{"formula": "amorphous In-Ga oxide (In:Ga = 3:1)", "case": "Ga atom (with a share of the trapped electrons; neighbours O at 1.94 and 1.94 Å; H at 1.76 Å; nearest metal In at 2.77 Å; 1.76 Å from the defect) at an O vacancy holding one H (charge -1; as H on metal; the missing O was bonded to 3 In and 1 Ga; nearest metals In at 2.1 Å, Ga at 2.2 Å, In at 2.5 Å, In at 2.7 Å and In at 3.7 Å)", "xc": "r2SCAN ΔSCF", "remark": "not checked against measurements; a learned potential made the glass; it may ionize in a larger cell; metals trap two of the electrons, and in HSE06 such forms are almost never as stable as charge +1; without the cell's charged background, about 0.2 eV higher per unit of positive charge", "Ga 2p XPS binding energy shift vs. the mean over Ga atoms in the defect-free film [eV]": -0.59}
{"formula": "polar orthorhombic (Pca21) ZrO2 with Ba on 3.12% of the cation sites and compensating vacancies on 1.56% of the O sites", "case": "film orientation (111), biaxial strain +1%, one Zr31BaO63 SQS, switching path: uniform, via Pbcm, oxygen through the cation planes", "xc": "PBEsol", "remark": "not checked against measurements", "ferroelectric switching barrier [meV per formula unit]": 135.0, "energy of the polarization-reversed state with respect to the starting state, for a fixed dopant arrangement [meV per formula unit]": 1.3, "spontaneous polarisation along c, taken as half the switched charge [μC/cm2]": 65.2}
{"formula": "bare (111)-oriented rhodium surface", "case": "Si atom (bonded to 3 C and Cl) of intact adsorbed SiMe3Cl, adsorption density 1.01 nm⁻²", "xc": "r2SCAN ΔSCF on r2SCAN+rVV10 geometries", "remark": "its lab check passed, but had no case like this; at best metastable, as a reacted form is lower", "Fermi-referenced Si 2p3/2 XPS binding energy calibrated to a single measured peak [eV]": 101.24}
{"formula": "pair of neutral Mn and Ru atoms in vacuum", "case": "zero of energy at infinitely separated atoms, lowest electronic state obtained", "xc": "scalar-relativistic PBE0", "remark": "not checked against measurements", "interatomic potential at 1.2 Å [eV]": 34.10, "interatomic potential at 1.3 Å [eV]": 19.19, "interatomic potential at 1.4 Å [eV]": 10.40, "interatomic potential at 1.5 Å [eV]": 5.551, "interatomic potential at 1.6 Å [eV]": 2.977, "interatomic potential at 1.8 Å [eV]": 0.546}
{"formula": "CO on the (0001) face of hydroxylated hexagonal La2O3 with 10.0 OH/nm²", "case": "coverage 0.83 × 10¹⁴ cm⁻², molecular state", "xc": "r2SCAN+rVV10", "remark": "one of several forms of this termination; the surface is metastable, as it has a lower form", "deformation energy of the surface [eV]": 0.05, "adsorbate distortion energy [eV]": 0.00, "interaction energy between the deformed adsorbate and the deformed surface [eV]": -0.37, "non-local dispersion part of the adsorption energy [eV]": -0.14, "ΔZPE_ads [eV]": 0.04, "highest harmonic vibrational frequency of the adsorbate [cm^-1]": 2163}
{"formula": "SiCl2 on Ir(111) with one fcc-hollow O per four surface Ir atoms in a (2×2) arrangement", "case": "coverage 0.98 × 10¹⁴ cm⁻², molecular state", "xc": "rev-vdW-DF2", "remark": "not checked against measurements; a bond of the surface opens", "adsorption energy E_ads (negative = exothermic) [eV]": -3.83}
{"formula": "supported Cu_4 cluster on a single layer of MoSe2", "case": "adsorption only, no surface reaction", "xc": "r2SCAN+rVV10", "remark": "this method missed its lab check", "energy of the heaped or upright form less the flat-lying form [eV]": 0.08}
{"formula": "Mo thermal ALD on Mo(321) with MoO2Cl2 as the precursor and H2O as the co-reactant", "case": "doses: 10 Pa for 2 s then 100 Pa for 10 s, with 5 s purges", "xc": "a mean-field microkinetic model on r2SCAN+rVV10//rev-vdW-DF2 (worse than guessing on published processes)", "remark": "this model missed its lab check; every site acts as a step edge in the model; saturation is unsure, as dense layers rebuild the surface; no growth of Mo, with solid MoO2 favoured; that may be false, as this functional puts deposition too far uphill", "net growth per cycle of molybdenum at a deposition temperature of 100 °C [atoms/nm²]": 0.00, "net growth per cycle of molybdenum at a deposition temperature of 200 °C [atoms/nm²]": 0.00, "net growth per cycle of molybdenum at a deposition temperature of 300 °C [atoms/nm²]": 0.00, "net growth per cycle of molybdenum at a deposition temperature of 400 °C [atoms/nm²]": 0.00}
{"formula": "the aqueous oxidation of the Si-Si bond of Si(SiH3)2(OH)-SiH3 (a cluster model of silicon) by H2SO5", "case": "3 further explicit waters, etchant at 1 mol/L, its parts already together, multistep oxidation", "xc": "r2SCAN-D4/SMD//B3LYP-D4", "remark": "this method missed its lab check", "ΔG‡(25 °C, largest rise from reactants or any earlier minimum) [kJ/mol]": 70.0, "log10 of the pseudo-first-order Eyring rate constant per bond in s⁻¹ at 25 °C and 1 mol/L preassociated etchant": 0.5}
{"formula": "C2H5 adsorbed on Si-terminated Mo5Si3(110)", "xc": "rev-vdW-DF2", "remark": "this method missed its lab check", "energy of formation from CH4(g) and H2(g) [eV]": 0.73}
{"formula": "gas-phase reaction TiCl3(NHMe) → TiCl3 + NHMe", "xc": "CCSD(T)//PBE0-D3(BJ)", "remark": "not checked against measurements", "BDE at 298 K [kJ/mol]": 328.8}
{"formula": "WC", "sg": "P-6m2", "case": "H_{i} diffusion, over-barrier hopping only, D_min direction, lying in the (001) plane", "xc": "RPBE + harmonic transition-state theory on rescaled r2SCAN geometries and vibrations", "remark": "not checked against measurements", "log₁₀ D (D in m²/s) at 100 °C": -24.4, "log₁₀ D (D in m²/s) at 400 °C": -16.1, "log₁₀ D (D in m²/s) at 800 °C": -12.3, "apparent activation energy of the diffusion coefficient at 400 °C [eV]": 1.37, "log10 of the diffusion pre-exponential factor D_0 (m²/s) at 400 °C": -5.8}
{"formula": "180° domain wall on the (31-40) plane in wurtzite GaP", "case": "kinked IDB*, kink spacing 3½ cells, migrating by kink motion", "xc": "HSE06 on r2SCAN+rVV10 geometries", "remark": "not checked against measurements; small changes of the gap are unreliable", "calculated band gap (of a single domain, on the supercell's k-mesh) [eV]": 2.1, "calculated band gap (with the walls, on the supercell's k-mesh) [eV]": 2.1, "ΔE_VBM relative to a single domain [eV]": -0.03, "conduction band edge relative to a single domain's [eV]": -0.01}
{"formula": "single HCl molecule on freestanding graphene with a pore formed by removing one six-carbon ring and capping each of the 6 edge atoms with one H", "xc": "transition-state theory on HSE06-D3(BJ) on r2SCAN+rVV10 geometries", "remark": "not checked against measurements; rough, by a factor of ten or more; no tunnelling", "log10 of the number of permeation-barrier crossings per pore per second from feed gas at 1 bar and 25 °C": -37.7, "log10 of the number of permeation-barrier crossings per pore per second from feed gas at 1 bar and 400 °C": -14.1}
{"formula": "CH2CHO* → CHCHO* + H* on W(110)", "xc": "r2SCAN+rVV10//rev-vdW-DF2", "remark": "the same calculation in rev-vdW-DF2 missed its lab check", "forward barrier E_a,fwd, referenced to the adsorbed reactant [eV]": 0.43}
{"formula": "Zn-Si co-doped wurtzite AlN with 8.33% Zn and 8.33% Si on the cation sites", "case": "(0001) film, -2% biaxial strain, one Al40Zn4Si4N48 SQS, single-domain", "xc": "r2SCAN", "remark": "not checked against measurements", "piezoelectric coefficient e33 [C/m2]": 1.02, "piezoelectric coefficient e31 [C/m2]": -0.68, "piezoelectric coefficient e15 [C/m2]": -0.44, "effective piezoelectric stress coefficient e31,f of a clamped film [C/m2]": -0.94}